First-principles data

Within optPBE-vdW, 3R-NbSe2 (space group R3m) is found to have a lowest optical phonon at the zone centre (negative if imaginary) of 124.5 cm⁻¹.